Relaxed structures from a DFT study of an O vacancy near the interface of orthorhombic Hf0.5Zr0.5O2(100) on amorphous Al2O3

They can include metastable forms and reference structures, such as a clean host or a free molecule. Learned potentials proposed many of the starting structures, and made any amorphous part.

A periodic cell (Al54Hf25O180Zr25, charge -2), relaxed in r2SCAN:
284
Lattice="11.3069 0 0 0.0483 11.343 0 0 0 24.4208" pbc="T T T"
O 7.105 3.968 0.045
O 6.185 1.6 0.077
O 3.611 8.183 0.114
O 7.53 8.68 0.106
O 4.478 10.774 0.091
O 1.378 3.41 0.151
O 4.684 4.482 0.213
O 8.618 6.117 0.159
O 10.076 10.076 0.377
O 8.958 2.172 0.48
O 11.123 6.451 0.507
O 1.807 10.989 0.514
Zr 6.408 11.114 0.961
Zr 1.901 1.655 1.14
Zr 4.135 6.391 1.063
Zr 8.858 4.253 1.16
Zr 11.094 8.318 1.241
Hf 1.068 5.068 1.425
Hf 5.533 3.046 1.46
Hf 7.547 7.214 1.515
Hf 3.247 9.736 1.47
Hf 9.863 0.615 1.55
O 3.779 1.824 1.779
O 8.162 10.942 1.95
O 10.649 4.025 2.056
O 1.547 8.591 2.06
O 5.93 6.151 2.217
O 9.436 7.921 2.415
O 0.406 1.134 2.488
O 2.791 5.635 2.525
O 5.087 10.212 2.464
O 7.304 3.408 2.558
O 6.057 1.216 2.684
O 3.863 7.998 2.729
O 1.624 3.393 2.773
O 8.367 5.67 2.794
O 10.567 10.272 2.85
O 0.365 6.401 3.087
O 7.088 8.533 3.108
O 2.635 10.936 3.115
O 9.382 1.757 3.205
O 4.866 3.932 3.21
Zr 4.347 0.638 3.739
Zr 8.807 9.655 3.73
Zr 11.145 2.879 3.796
Zr 2.107 7.432 3.806
Zr 6.584 5.128 3.88
Hf 7.55 1.838 4.087
Hf 3.065 4.077 4.124
Hf 9.881 6.362 4.097
Hf 5.324 8.65 4.108
Hf 0.795 10.892 4.113
O 3.153 2.013 4.604
O 9.988 4.324 4.649
O 0.924 8.852 4.637
O 7.697 11.108 4.605
O 5.424 6.608 4.684
O 0.132 1.269 5.126
O 2.396 5.819 5.129
O 9.202 8.088 5.091
O 4.673 10.386 5.116
O 6.93 3.529 5.189
O 5.783 1.307 5.341
O 1.3 3.542 5.404
O 8.086 5.828 5.382
O 3.545 8.122 5.375
O 10.344 10.362 5.421
O 8.821 1.999 5.827
O 4.337 4.283 5.826
O 11.117 6.546 5.811
O 6.611 8.832 5.821
O 2.075 11.07 5.829
Zr 1.933 1.777 6.432
Zr 8.737 4.07 6.435
Zr 4.209 6.357 6.425
Zr 10.98 8.635 6.443
Zr 6.501 10.908 6.411
Hf 0.959 5.127 6.744
Hf 7.758 7.408 6.737
Hf 9.937 0.574 6.771
Hf 5.487 2.865 6.756
Hf 3.241 9.688 6.762
O 6.066 6.233 7.24
O 3.776 1.715 7.272
O 10.572 3.97 7.302
O 1.522 8.565 7.283
O 8.292 10.78 7.306
O 0.435 1.097 7.741
O 2.736 5.623 7.72
O 7.255 3.408 7.782
O 9.514 7.912 7.76
O 5.052 10.173 7.796
O 6.161 1.156 7.982
O 8.444 5.649 7.979
O 3.866 7.934 7.996
O 10.647 10.184 8.035
O 1.592 3.372 8.059
O 0.385 6.272 8.444
O 9.379 1.746 8.489
O 4.892 3.949 8.488
O 7.136 8.417 8.53
O 2.673 10.787 8.491
Zr 6.616 5.154 9.031
Zr 2.116 7.364 9.036
Zr 4.424 0.549 9.055
Zr 11.091 2.833 9.084
Zr 8.749 9.657 9.225
Hf 9.891 6.362 9.341
Hf 0.805 10.795 9.298
Hf 3.1 3.969 9.386
Hf 5.346 8.559 9.423
Hf 7.574 1.857 9.458
O 5.319 6.494 9.818
O 3.164 1.937 9.912
O 0.929 8.803 9.907
O 7.622 11.2 9.925
O 10.065 4.366 10
O 0.204 1.169 10.318
O 2.432 5.696 10.259
O 6.992 3.6 10.4
O 9.376 8.03 10.413
O 8.039 5.91 10.522
O 4.752 10.323 10.497
O 5.697 1.375 10.64
O 1.301 3.453 10.729
O 3.488 8.036 10.68
O 10.301 10.432 10.675
O 8.928 2.055 11.157
O 4.345 4.201 11.226
O 11.183 6.602 11.178
O 2.137 10.882 11.201
Zr 1.913 1.519 11.539
Zr 8.627 4.227 11.673
Zr 4.114 6.235 11.652
Zr 11.086 8.762 11.666
Zr 6.632 10.662 11.668
Hf 0.832 5.05 11.884
Hf 7.842 7.561 11.858
Hf 3.447 9.531 12.116
Hf 10.04 0.653 12.193
Hf 5.395 2.662 12.181
O 5.909 6.889 12.31
O 10.471 4.156 12.672
O 3.445 1.995 12.763
O 2.36 5.928 12.763
O 1.53 8.538 12.809
O 8.53 10.851 12.829
O 0.433 1.675 12.959
O 7.12 3.428 12.979
O 8.35 5.797 13.078
O 9.699 8.144 13.142
O 11.171 10.385 13.126
O 6.127 0.933 13.195
O 5.209 9.78 13.28
O 3.83 7.698 13.462
O 7.384 8.396 13.719
O 9.466 2.019 13.945
Al 5.644 7.866 13.868
O 2.895 10.469 13.902
Al 10.992 3.013 13.955
O 1.388 3.895 13.954
O 4.421 3.857 14.143
Al 2.119 7.189 14.053
Al 8.722 9.571 14.067
Al 2.926 2.93 14.182
Al 1.236 9.94 14.189
Al 7.927 2.728 14.355
O 0.318 6.405 14.502
Al 7.699 5.747 14.703
Al 10.174 7.381 14.726
Al 6.42 0.335 14.803
O 5.965 6.13 14.777
Al 4.253 9.97 14.996
Al 4.5 5.229 15.187
O 1.597 8.454 15.305
O 7.788 10.553 15.293
O 8.094 4.159 15.409
Al 0.978 4.992 15.414
O 2.772 5.86 15.393
O 10.045 9.073 15.43
O 7.016 1.812 15.498
O 5.304 8.53 15.51
O 2.417 2.111 15.56
O 10.816 3.907 15.609
O 8.902 6.638 15.724
O 0.803 10.996 15.65
O 5.103 11.338 15.821
Al 1.7 0.919 16.498
O 3.272 9.948 16.527
Al 9.369 4.014 16.643
Al 11.046 9.976 16.591
O 4.477 4.924 16.947
Al 6.144 8.164 17.006
Al 2.235 8.661 16.951
Al 8.241 10.315 16.969
Al 7.334 1.99 17.187
O 1.184 5.235 17.239
O 9.086 2.352 17.261
O 6.664 6.477 17.445
O 7.881 8.646 17.362
Al 2.941 5.683 17.452
O 9.849 10.926 17.459
Al 4.371 11.014 17.486
O 0.507 1.43 17.736
Al 8.568 6.896 17.656
O 7.34 0.307 17.782
O 3.095 7.4 17.792
O 0.74 9.185 17.828
O 2.808 0.636 17.862
O 6.457 3.224 17.915
Al 5.962 4.87 17.904
O 5.364 9.429 17.94
O 8.979 5.092 17.987
Al 10.147 1.244 18.149
O 10.343 7.155 18.255
Al 0.227 5.853 18.6
O 5.074 0.314 19.004
Al 1.659 1.092 19.169
O 3.116 5.352 19.294
Al 0.052 8.342 19.308
Al 6.899 0.103 19.483
O 1.214 6.997 19.509
Al 4.994 9.224 19.616
O 5.867 4.953 19.673
O 7.987 6.819 19.731
O 10.176 2.082 19.751
O 1.667 2.846 19.75
O 10.844 4.723 19.767
Al 3.058 7.244 19.76
O 3.219 9.21 19.845
O 4.989 7.486 19.878
Al 9.035 5.142 19.954
O 0.533 11.199 19.979
O 8.725 0.144 20.11
O 9.837 8.908 20.137
Al 3.042 3.892 20.239
O 4.441 2.847 20.323
O 8.125 3.694 20.31
Al 6.312 6.472 20.344
Al 4.453 1.091 20.447
O 6.787 1.638 20.369
Al 0.061 3.182 20.399
O 6.399 10.017 20.368
O 2.77 0.553 20.511
Al 6.271 3.388 20.462
Al 8.582 1.957 20.64
Al 2.056 10.252 20.749
Al 10.244 10.603 20.665
O 0.83 8.947 20.976
Al 8.911 7.703 21.149
O 9.322 5.991 21.568
O 3.04 7.176 21.811
O 2.503 4.301 21.933
O 5.001 0.308 21.973
O 7.742 8.714 22.039
O 0.195 2.752 22.11
O 6.421 6.263 22.08
Al 6.322 10.306 22.117
O 6.223 3.531 22.276
O 8.726 2.068 22.403
O 0.466 6.355 22.439
Al 0.275 8.116 22.412
O 2.784 10.104 22.418
O 10.309 10.573 22.415
O 5.296 8.9 22.566
Al 2.126 5.907 22.65
Al 3.592 8.559 22.81
Al 1.774 2.982 22.907
O 9.867 7.992 22.892
Al 3.638 0.148 23.112
Al 6.592 7.785 23.119
Al 10.056 5.998 23.299
O 2.719 1.606 23.372
Al 7.281 2.5 23.395
Al 10.17 2.467 23.425
Al 6.042 4.987 23.407
Al 8.844 9.588 23.414
O 7.436 10.877 23.39
O 10.028 4.222 23.771
O 0.817 8.935 23.834
Al 0.251 10.68 23.828
O 11.136 1.101 24.233
O 5.907 6.689 24.331
O 2.411 5.839 24.378

A periodic cell (Al54Hf25O180Zr25, charge -1, net moment 1 μB), relaxed in r2SCAN:
284
Lattice="11.3069 0 0 0.0483 11.343 0 0 0 24.4208" pbc="T T T"
O 7.103 3.964 0.041
O 6.184 1.597 0.078
O 3.61 8.184 0.113
O 7.525 8.684 0.109
O 4.479 10.772 0.093
O 1.377 3.41 0.152
O 4.683 4.481 0.212
O 8.615 6.117 0.156
O 10.074 10.08 0.38
O 8.963 2.171 0.485
O 11.12 6.453 0.507
O 1.808 10.988 0.519
Zr 6.409 11.109 0.957
Zr 1.898 1.654 1.138
Zr 4.134 6.389 1.056
Zr 8.855 4.251 1.153
Zr 11.091 8.319 1.238
Hf 1.065 5.067 1.417
Hf 5.531 3.043 1.455
Hf 7.544 7.213 1.51
Hf 3.246 9.734 1.469
Hf 9.862 0.614 1.552
O 3.776 1.82 1.786
O 8.159 10.943 1.961
O 10.644 4.029 2.061
O 1.544 8.592 2.062
O 5.927 6.152 2.216
O 9.434 7.918 2.417
O 0.405 1.132 2.493
O 2.787 5.636 2.521
O 5.083 10.212 2.472
O 7.3 3.405 2.556
O 6.054 1.214 2.687
O 3.863 7.996 2.729
O 1.621 3.393 2.77
O 8.363 5.667 2.793
O 10.563 10.272 2.861
O 0.364 6.402 3.09
O 7.087 8.534 3.107
O 2.634 10.931 3.123
O 9.378 1.756 3.212
O 4.863 3.931 3.208
Zr 4.341 0.64 3.735
Zr 8.795 9.659 3.729
Zr 11.14 2.88 3.789
Zr 2.109 7.429 3.796
Zr 6.58 5.121 3.871
Hf 7.543 1.832 4.085
Hf 3.06 4.077 4.113
Hf 9.876 6.362 4.082
Hf 5.325 8.648 4.104
Hf 0.795 10.893 4.112
O 3.144 2.017 4.604
O 0.928 8.854 4.642
O 7.689 11.11 4.624
O 9.987 4.325 4.653
O 5.426 6.607 4.684
O 0.126 1.268 5.133
O 2.398 5.817 5.124
O 9.207 8.087 5.091
O 4.675 10.383 5.132
O 6.933 3.525 5.188
O 5.763 1.315 5.346
O 1.294 3.547 5.399
O 8.085 5.826 5.381
O 3.546 8.117 5.377
O 10.344 10.361 5.431
O 8.822 1.999 5.837
O 4.347 4.289 5.821
O 11.113 6.549 5.812
O 6.619 8.823 5.816
O 2.086 11.074 5.836
Zr 1.931 1.782 6.42
Zr 8.736 4.069 6.424
Zr 4.213 6.351 6.412
Zr 10.989 8.626 6.422
Zr 6.461 10.908 6.414
Hf 0.949 5.127 6.73
Hf 7.759 7.406 6.719
Hf 9.938 0.579 6.759
Hf 5.478 2.87 6.754
Hf 3.25 9.681 6.756
O 6.074 6.238 7.238
O 3.758 1.77 7.291
O 10.57 3.96 7.3
O 1.526 8.55 7.283
O 8.29 10.774 7.329
O 2.722 5.625 7.71
O 0.44 1.084 7.753
O 7.253 3.404 7.779
O 9.519 7.921 7.77
O 5.094 10.061 7.84
O 6.175 1.136 8.01
O 8.453 5.65 7.989
O 3.871 7.911 8.003
O 10.645 10.174 8.037
O 1.582 3.381 8.063
O 9.384 1.75 8.497
O 4.898 3.978 8.488
O 0.369 6.263 8.454
O 7.168 8.402 8.542
O 2.68 10.765 8.495
Zr 4.394 0.51 9.013
Zr 6.619 5.164 9.018
Zr 2.106 7.354 9.02
Zr 11.094 2.842 9.071
Zr 8.77 9.668 9.142
Hf 0.801 10.801 9.291
Hf 7.574 1.865 9.427
Hf 3.097 3.969 9.361
Hf 9.88 6.382 9.352
Hf 5.349 8.557 9.393
O 5.325 6.502 9.813
O 3.184 1.96 9.932
O 0.926 8.798 9.904
O 10.055 4.365 9.996
O 7.702 11.191 9.985
O 0.195 1.166 10.334
O 2.445 5.7 10.256
O 7.001 3.599 10.377
O 9.329 8.085 10.448
O 8.05 5.909 10.549
O 4.837 10.254 10.588
O 5.753 1.352 10.706
O 1.297 3.46 10.729
O 3.484 8.05 10.666
O 10.311 10.425 10.654
O 8.906 2.037 11.172
O 4.37 4.234 11.236
O 11.154 6.603 11.18
O 2.155 10.883 11.198
Zr 1.922 1.527 11.525
Zr 4.109 6.27 11.636
Zr 8.63 4.184 11.661
Zr 11.097 8.761 11.66
Zr 6.594 10.867 11.709
Hf 0.824 5.048 11.888
Hf 7.916 7.478 11.944
Hf 3.443 9.526 12.127
Hf 10.051 0.635 12.164
Hf 5.362 2.722 12.191
O 5.922 7.048 12.232
O 10.461 4.147 12.67
O 2.361 5.936 12.746
O 8.495 10.727 12.741
O 3.444 1.982 12.77
O 1.532 8.543 12.809
O 0.415 1.661 12.943
O 7.107 3.41 12.976
O 8.321 5.757 13.089
O 9.717 8.11 13.147
O 11.157 10.379 13.125
O 6.12 0.93 13.227
O 5.252 9.774 13.242
O 3.835 7.702 13.445
O 7.433 8.286 13.839
O 9.441 1.997 13.927
Al 10.98 2.995 13.949
O 1.381 3.89 13.928
Al 5.656 7.885 13.864
O 2.907 10.458 13.906
O 4.421 3.84 14.13
Al 2.121 7.179 14.056
Al 8.714 9.54 14.088
Al 2.915 2.925 14.182
Al 1.235 9.938 14.195
Al 7.925 2.748 14.367
O 0.329 6.393 14.491
Al 7.692 5.782 14.735
O 5.94 6.122 14.715
Al 6.421 0.346 14.847
Al 10.203 7.382 14.754
Al 4.247 9.966 15.018
Al 4.494 5.219 15.176
O 1.599 8.449 15.302
O 7.804 10.572 15.28
O 8.089 4.176 15.414
Al 0.979 4.977 15.409
O 2.771 5.847 15.371
O 10.055 9.078 15.426
O 7.008 1.833 15.508
O 5.292 8.532 15.505
O 2.393 2.127 15.563
O 10.813 3.892 15.596
O 0.804 11.001 15.644
O 8.937 6.625 15.74
O 5.093 11.338 15.827
Al 1.689 0.928 16.506
O 3.262 9.95 16.536
Al 9.371 4.019 16.648
Al 11.046 9.989 16.597
O 4.477 4.923 16.934
Al 6.14 8.166 17.004
Al 2.23 8.657 16.957
Al 8.239 10.321 16.971
Al 7.335 2 17.2
O 1.184 5.235 17.23
O 9.086 2.355 17.265
O 7.878 8.648 17.346
O 6.668 6.471 17.405
Al 2.943 5.677 17.458
O 9.842 10.931 17.455
Al 4.359 11.016 17.501
O 0.496 1.425 17.741
Al 8.573 6.899 17.67
O 7.326 0.309 17.771
O 3.102 7.396 17.78
O 0.738 9.188 17.825
O 2.804 0.647 17.862
O 6.449 3.227 17.922
Al 5.96 4.873 17.901
O 5.362 9.432 17.936
O 8.982 5.093 17.992
Al 10.138 1.243 18.169
O 10.347 7.159 18.255
Al 0.231 5.856 18.599
O 5.07 0.311 19.011
Al 1.654 1.096 19.175
O 3.118 5.351 19.29
Al 0.054 8.346 19.311
Al 6.899 0.107 19.481
O 1.222 7.003 19.499
Al 4.997 9.23 19.617
O 1.667 2.851 19.748
O 5.867 4.961 19.667
O 7.984 6.826 19.717
O 10.178 2.097 19.759
O 10.849 4.732 19.77
Al 3.063 7.247 19.761
O 3.22 9.213 19.838
O 4.993 7.49 19.869
Al 9.038 5.144 19.955
O 0.531 11.2 19.978
O 8.736 0.156 20.083
O 9.835 8.913 20.134
Al 3.044 3.892 20.24
O 4.442 2.849 20.319
O 8.123 3.7 20.309
Al 6.312 6.477 20.345
O 6.791 1.64 20.366
Al 0.066 3.192 20.405
O 6.408 10.02 20.365
O 2.768 0.556 20.512
Al 4.45 1.094 20.451
Al 6.27 3.391 20.455
Al 8.584 1.966 20.64
Al 10.243 10.606 20.664
Al 2.056 10.253 20.75
O 0.829 8.948 20.976
Al 8.91 7.71 21.146
O 9.316 5.997 21.563
O 3.041 7.177 21.805
O 2.503 4.302 21.931
O 5.002 0.308 21.973
O 7.74 8.717 22.04
O 0.198 2.753 22.114
O 6.422 6.264 22.079
Al 6.323 10.305 22.116
O 6.219 3.532 22.271
O 8.725 2.068 22.404
O 0.463 6.358 22.436
Al 0.273 8.118 22.413
O 2.784 10.104 22.418
O 10.304 10.576 22.415
Al 2.123 5.908 22.645
O 5.295 8.9 22.561
Al 3.592 8.559 22.808
Al 1.777 2.983 22.908
O 9.865 7.995 22.893
Al 3.639 0.147 23.114
Al 6.591 7.786 23.118
Al 10.053 6 23.296
O 2.722 1.606 23.377
Al 7.273 2.498 23.387
Al 10.171 2.467 23.425
Al 6.041 4.986 23.403
Al 8.844 9.59 23.413
O 7.435 10.879 23.391
O 10.027 4.223 23.77
O 0.814 8.938 23.835
Al 0.249 10.682 23.828
O 11.138 1.102 24.236
O 5.907 6.689 24.329
O 2.409 5.84 24.373

A periodic cell (Al54Hf25O180Zr25, charge +1, net moment 1 μB), relaxed in r2SCAN:
284
Lattice="11.3069 0 0 0.0483 11.343 0 0 0 24.4208" pbc="T T T"
O 7.107 3.948 0.019
O 6.194 1.587 0.075
O 3.612 8.179 0.109
O 7.505 8.704 0.127
O 4.483 10.774 0.096
O 1.377 3.405 0.157
O 4.691 4.475 0.22
O 8.611 6.122 0.154
O 10.073 10.084 0.377
O 9.013 2.178 0.522
O 11.122 6.452 0.517
O 1.81 10.98 0.529
Zr 6.426 11.082 0.926
Zr 4.132 6.379 1.046
Zr 1.902 1.645 1.128
Zr 8.859 4.246 1.135
Zr 11.092 8.326 1.225
Hf 5.535 3.029 1.447
Hf 1.063 5.062 1.408
Hf 9.872 0.609 1.543
Hf 7.54 7.208 1.503
Hf 3.248 9.724 1.456
O 3.78 1.809 1.802
O 8.166 10.937 1.974
O 10.64 4.038 2.079
O 1.544 8.58 2.064
O 5.923 6.156 2.227
O 9.435 7.911 2.419
O 0.408 1.125 2.498
O 2.785 5.625 2.521
O 5.088 10.194 2.467
O 7.303 3.396 2.553
O 6.062 1.201 2.694
O 3.863 7.983 2.731
O 1.624 3.378 2.776
O 8.362 5.66 2.797
O 10.583 10.246 2.85
O 0.365 6.388 3.111
O 7.092 8.518 3.13
O 2.64 10.918 3.131
O 9.388 1.737 3.233
O 4.87 3.921 3.215
Zr 4.347 0.623 3.711
Zr 8.805 9.647 3.702
Zr 11.136 2.88 3.777
Zr 2.104 7.415 3.78
Zr 6.586 5.11 3.855
Hf 7.548 1.823 4.068
Hf 3.062 4.064 4.098
Hf 9.87 6.357 4.072
Hf 5.318 8.633 4.085
Hf 0.795 10.888 4.09
O 3.165 2 4.629
O 7.696 11.088 4.632
O 9.984 4.322 4.67
O 5.427 6.588 4.699
O 0.934 8.85 4.652
O 0.138 1.265 5.143
O 2.403 5.799 5.126
O 9.203 8.081 5.102
O 4.678 10.368 5.119
O 6.93 3.513 5.191
O 5.79 1.283 5.371
O 1.298 3.535 5.404
O 8.076 5.826 5.4
O 3.539 8.103 5.375
O 10.341 10.36 5.422
O 8.821 1.993 5.845
O 4.332 4.257 5.847
O 11.11 6.547 5.825
O 2.067 11.068 5.845
O 6.601 8.817 5.858
Zr 1.949 1.776 6.405
Zr 8.736 4.061 6.415
Zr 4.209 6.325 6.388
Zr 10.988 8.619 6.393
Zr 6.501 10.881 6.387
Hf 9.978 0.596 6.723
Hf 5.485 2.842 6.746
Hf 0.947 5.118 6.717
Hf 7.756 7.393 6.733
Hf 3.235 9.681 6.711
O 3.787 1.66 7.312
O 10.575 3.941 7.305
O 6.064 6.263 7.275
O 1.517 8.553 7.29
O 8.306 10.783 7.328
O 2.711 5.631 7.72
O 0.457 1.089 7.755
O 7.252 3.375 7.781
O 9.502 7.939 7.795
O 5.03 10.151 7.787
O 8.44 5.645 8.004
O 3.857 7.918 7.968
O 10.662 10.186 8.022
O 6.142 1.105 8.055
O 1.612 3.362 8.056
O 9.397 1.72 8.508
O 4.89 3.947 8.489
O 0.348 6.253 8.466
O 2.699 10.754 8.518
O 7.153 8.464 8.623
Zr 6.611 5.124 9.023
Zr 2.066 7.358 9.007
Zr 4.39 0.536 9.066
Zr 11.107 2.842 9.061
Zr 8.863 9.71 9.098
Hf 5.272 8.504 9.293
Hf 0.825 10.811 9.291
Hf 7.598 1.819 9.426
Hf 3.091 3.999 9.359
Hf 9.859 6.38 9.368
O 5.301 6.48 9.796
O 3.205 1.96 9.935
O 0.908 8.803 9.912
O 10.048 4.348 9.993
O 7.699 11.122 10.013
O 0.204 1.168 10.338
O 2.437 5.716 10.261
O 6.998 3.548 10.372
O 9.263 8.113 10.47
O 4.915 10.181 10.522
O 8.04 5.873 10.568
O 3.476 8.057 10.629
O 10.314 10.43 10.638
O 5.711 1.317 10.742
O 1.309 3.469 10.727
O 8.884 2.001 11.173
O 4.382 4.254 11.237
O 11.112 6.605 11.187
O 2.207 10.913 11.176
Zr 1.906 1.548 11.542
Zr 4.104 6.292 11.624
Zr 8.632 4.137 11.658
Zr 11.085 8.763 11.671
Zr 6.571 10.904 11.776
Hf 0.816 5.055 11.895
Hf 7.969 7.398 12.014
Hf 3.437 9.522 12.114
Hf 10.045 0.628 12.185
Hf 5.345 2.757 12.22
O 5.943 7.165 12.155
O 10.454 4.133 12.659
O 2.363 5.948 12.729
O 8.488 10.698 12.738
O 3.441 1.986 12.773
O 1.541 8.551 12.787
O 0.409 1.657 12.952
O 7.104 3.416 12.983
O 8.323 5.739 13.112
O 11.168 10.381 13.111
O 9.729 8.102 13.171
O 5.265 9.793 13.177
O 6.141 0.946 13.254
O 3.846 7.706 13.406
Al 5.658 7.904 13.844
O 9.428 2.001 13.914
O 1.376 3.899 13.9
O 7.438 8.279 13.858
O 2.919 10.451 13.895
Al 10.976 2.998 13.958
O 4.431 3.836 14.111
Al 2.127 7.177 14.055
Al 8.711 9.536 14.119
Al 2.909 2.937 14.184
Al 1.24 9.946 14.205
Al 7.922 2.763 14.387
O 0.34 6.394 14.479
O 5.931 6.133 14.655
Al 7.69 5.801 14.775
Al 10.232 7.396 14.789
Al 6.424 0.37 14.891
Al 4.225 9.981 15.049
Al 4.497 5.224 15.164
O 2.778 5.846 15.339
O 1.614 8.453 15.289
O 7.801 10.584 15.29
O 8.09 4.19 15.427
Al 0.986 4.979 15.409
O 10.068 9.1 15.426
O 7 1.861 15.532
O 5.284 8.554 15.478
O 2.364 2.158 15.562
O 10.813 3.896 15.59
O 0.808 11.016 15.638
O 8.952 6.639 15.746
O 5.025 0.013 15.827
Al 1.68 0.952 16.515
O 3.244 9.965 16.548
Al 11.046 10.019 16.608
Al 9.379 4.026 16.662
O 4.482 4.926 16.916
Al 6.134 8.177 16.991
Al 2.225 8.657 16.963
Al 8.232 10.332 16.989
Al 7.335 2.017 17.229
O 1.192 5.245 17.221
O 9.086 2.364 17.276
O 7.872 8.655 17.339
O 6.669 6.473 17.359
Al 2.951 5.676 17.47
O 9.834 10.945 17.461
Al 4.346 11.03 17.516
O 0.486 1.429 17.747
Al 8.572 6.911 17.688
O 7.312 0.32 17.775
O 3.113 7.397 17.765
O 0.734 9.195 17.819
O 2.805 0.676 17.863
Al 5.959 4.885 17.898
O 5.356 9.441 17.919
O 6.44 3.233 17.959
O 8.974 5.102 17.995
Al 10.131 1.249 18.194
O 10.351 7.165 18.252
Al 0.238 5.865 18.599
O 5.064 0.296 19.027
Al 1.651 1.109 19.183
O 3.122 5.357 19.288
Al 0.054 8.353 19.311
Al 6.902 0.111 19.49
O 1.231 7.016 19.488
Al 4.998 9.248 19.605
O 1.663 2.861 19.75
O 5.863 4.985 19.658
O 7.979 6.839 19.705
O 10.178 2.112 19.775
O 10.849 4.743 19.767
Al 3.069 7.258 19.761
O 3.218 9.224 19.829
O 4.993 7.507 19.86
Al 9.037 5.147 19.954
O 0.529 11.205 19.974
O 8.742 0.169 20.073
O 9.832 8.918 20.132
Al 3.044 3.896 20.238
O 4.441 2.852 20.296
O 8.117 3.708 20.311
Al 6.308 6.492 20.348
O 6.79 1.644 20.373
Al 0.067 3.207 20.414
Al 6.263 3.399 20.418
O 6.421 10.013 20.36
O 2.763 0.566 20.521
Al 4.446 1.1 20.456
Al 8.583 1.977 20.65
Al 2.055 10.259 20.748
Al 10.244 10.611 20.662
O 0.828 8.952 20.974
Al 8.905 7.716 21.139
O 9.311 6.006 21.559
O 3.041 7.178 21.8
O 2.506 4.301 21.932
O 5.008 0.31 21.973
O 0.196 2.759 22.121
O 6.42 6.274 22.08
O 7.743 8.719 22.05
Al 6.325 10.301 22.107
O 6.187 3.545 22.246
O 8.71 2.074 22.421
O 0.462 6.358 22.437
Al 0.273 8.118 22.409
O 2.782 10.107 22.419
O 10.299 10.576 22.414
Al 2.123 5.908 22.638
O 5.294 8.904 22.563
Al 3.59 8.56 22.801
Al 1.779 2.982 22.908
O 9.867 7.995 22.904
Al 3.643 0.147 23.109
Al 6.586 7.79 23.122
Al 7.219 2.501 23.333
Al 10.052 6.006 23.287
O 2.726 1.605 23.39
Al 10.171 2.467 23.43
Al 6.041 4.989 23.393
Al 8.849 9.591 23.406
O 7.437 10.88 23.386
O 10.032 4.23 23.773
O 0.816 8.938 23.834
Al 0.252 10.681 23.816
O 11.152 1.096 24.23
O 5.912 6.685 24.335
O 2.41 5.834 24.37
